Computed values

Er2Ni2In [P4/mbm] | r2SCAN meta-GGA | quadrupole coupling size (In) 184 MHz | highest NQR line (In) 30.7 MHz
Li3MnCr2Se6 [C2/m] | r2SCAN meta-GGA | quadrupole coupling size (Cr) 2.08 MHz | highest NQR line (Cr) 1.06 MHz
MnZr2TaO8 [C2/m] | r2SCAN+U | quadrupole coupling size (Zr) 21.7 MHz | highest NQR line (Zr) 5.79 MHz | field gradient Vzz (Ta) 27.5 ×10²¹ V/m² | field gradient's asymmetry (Ta) 0.98 | quadrupole coupling size (Ta) 2109 MHz | highest NQR line (Ta) 406 MHz
Hg3GaBr [C2] | r2SCAN+rVV10 | quadrupole coupling size (Br) 149 MHz | highest NQR line (Br) 76.2 MHz
Y2Rh5AgGe2 [P4/mbm] | r2SCAN meta-GGA | quadrupole coupling size (Ge) 17.1 MHz | highest NQR line (Ge) 2.80 MHz
TlSnVCl6 [P312] | r2SCAN+U+rVV10 | quadrupole coupling size (V) 8.61 MHz | highest NQR line (V) 1.84 MHz | field gradient Vzz (Cl) -8.30 ×10²¹ V/m² | field gradient's asymmetry (Cl) 0.63 | quadrupole coupling size (Cl) 16.4 MHz | highest NQR line (Cl) 8.71 MHz
ZrCuAs2 [I4/mmm] | r2SCAN meta-GGA | quadrupole coupling size (Cu) 2.24 MHz | highest NQR line (Cu) 1.12 MHz
Ba4AlNbO8 [P21/c] | r2SCAN meta-GGA | quadrupole coupling size (Nb) 26.0 MHz | highest NQR line (Nb) 4.19 MHz
BaSrPb2O6 [Pmc21] | r2SCAN meta-GGA | quadrupole coupling size (Sr) 35.5 MHz | highest NQR line (Sr) 5.91 MHz | field gradient Vzz (Pb) 2.45 ×10²¹ V/m² | field gradient's asymmetry (Pb) 0.45
LuBi2O4Br [P4/mmm] | r2SCAN meta-GGA | quadrupole coupling size (Bi) 254 MHz | highest NQR line (Bi) 42.3 MHz | field gradient Vzz (O) 5.87 ×10²¹ V/m² | field gradient's asymmetry (O) 0.93 | quadrupole coupling size (O) 3.63 MHz | highest NQR line (O) 0.973 MHz
Ba2Au4Sn3Bi [P-4m2] | r2SCAN meta-GGA | quadrupole coupling size (Bi) 394 MHz | highest NQR line (Bi) 65.7 MHz
ZnCrF6 [R-3] | r2SCAN+U | quadrupole coupling size (Cr) 38.0 MHz | highest NQR line (Cr) 19.0 MHz | field gradient Vzz (F) 12.4 ×10²¹ V/m² | field gradient's asymmetry (F) 0.14
BaNi2SbAs [I4mm] | r2SCAN meta-GGA | quadrupole coupling size (Ni) 3.43 MHz | highest NQR line (Ni) 1.74 MHz | field gradient Vzz (Sb) 4.53 ×10²¹ V/m² | field gradient's asymmetry (Sb) 0.00 | quadrupole coupling size (Sb) 59.5 MHz | highest NQR line (Sb) 17.8 MHz
CsLuS2 [P63/mmc] | r2SCAN+rVV10 | quadrupole coupling size (Lu) 400 MHz | highest NQR line (Lu) 85.7 MHz | field gradient Vzz (S) -0.47 ×10²¹ V/m² | field gradient's asymmetry (S) 0.00 | quadrupole coupling size (S) 0.793 MHz | highest NQR line (S) 0.396 MHz
Hf2Co2Cu [Immm] | r2SCAN meta-GGA | quadrupole coupling size (Co) 2.18 MHz | highest NQR line (Co) 0.436 MHz | field gradient Vzz (Cu) 5.26 ×10²¹ V/m² | field gradient's asymmetry (Cu) 0.83 | quadrupole coupling size (Cu) 28.0 MHz | highest NQR line (Cu) 15.5 MHz
Ca2Pd2Ga [C2/c] | r2SCAN meta-GGA | quadrupole coupling size (Ga) 16.9 MHz | highest NQR line (Ga) 8.56 MHz
Ca2CrO4Cl [Pbcm] | r2SCAN+U | quadrupole coupling size (Cl) 7.94 MHz | highest NQR line (Cl) 4.07 MHz
SrCaTiNbO6 [F-43m] | r2SCAN+U | quadrupole coupling size (O) 0.450 MHz | highest NQR line (O) 0.134 MHz
Sc2CuGe2 [P4/mbm] | r2SCAN meta-GGA | quadrupole coupling size (Cu) 7.64 MHz | highest NQR line (Cu) 3.82 MHz | field gradient Vzz (Ge) -10.7 ×10²¹ V/m² | field gradient's asymmetry (Ge) 0.24 | quadrupole coupling size (Ge) 50.6 MHz | highest NQR line (Ge) 8.40 MHz
ZrTiNb2 [P4mm] | r2SCAN meta-GGA | quadrupole coupling size (Ti) 4.83 MHz | highest NQR line (Ti) 1.03 MHz
YFeBC [P4/nmm] | r2SCAN meta-GGA | quadrupole coupling size (B) 2.09 MHz | highest NQR line (B) 1.04 MHz | field gradient Vzz (C) -2.93 ×10²¹ V/m² | field gradient's asymmetry (C) 0.00
BaRuAsF [P4/nmm] | r2SCAN meta-GGA | quadrupole coupling size (Ru) 35.4 MHz | highest NQR line (Ru) 10.6 MHz | field gradient Vzz (As) -5.37 ×10²¹ V/m² | field gradient's asymmetry (As) 0.00 | quadrupole coupling size (As) 40.4 MHz | highest NQR line (As) 20.2 MHz
Cr3CoN [Cmcm] | r2SCAN meta-GGA | quadrupole coupling size (N) 0.242 MHz | highest NQR line (N) 0.211 MHz
Sc2PdAl [P4/mmm] | r2SCAN meta-GGA | quadrupole coupling size (Pd) 59.9 MHz | highest NQR line (Pd) 18.0 MHz | field gradient Vzz (Al) -0.13 ×10²¹ V/m² | field gradient's asymmetry (Al) 0.00 | quadrupole coupling size (Al) 0.450 MHz | highest NQR line (Al) 0.135 MHz
Ca2MgWN4 [Pmn21] | r2SCAN meta-GGA | quadrupole coupling size (Mg) 2.95 MHz | highest NQR line (Mg) 0.793 MHz | field gradient Vzz (W) 18.0 ×10²¹ V/m² | field gradient's asymmetry (W) 0.51
MgPt4Ge2 [P42/mnm] | r2SCAN meta-GGA | quadrupole coupling size (Ge) 33.0 MHz | highest NQR line (Ge) 5.33 MHz
Mg2MoPd9 [P4/mmm] | r2SCAN meta-GGA | quadrupole coupling size (Mo) 0.760 MHz | highest NQR line (Mo) 0.228 MHz
Sc3MgO [Pmmm] | r2SCAN meta-GGA | quadrupole coupling size (O) 1.51 MHz | highest NQR line (O) 0.445 MHz
BaAuZn2Al [Imm2] | r2SCAN meta-GGA | quadrupole coupling size (Al) 3.42 MHz | highest NQR line (Al) 1.02 MHz
Ca3Ta3WN8 [R-3m] | r2SCAN meta-GGA | quadrupole coupling size (Ta) 300 MHz | highest NQR line (Ta) 64.2 MHz | field gradient Vzz (W) -8.50 ×10²¹ V/m² | field gradient's asymmetry (W) 0.00
Co2Ni4Zn [C2/m] | r2SCAN meta-GGA | quadrupole coupling size (Zn) 2.32 MHz | highest NQR line (Zn) 0.689 MHz
TaPt6Al [P4/mmm] | r2SCAN meta-GGA | quadrupole coupling size (Al) 0.566 MHz | highest NQR line (Al) 0.170 MHz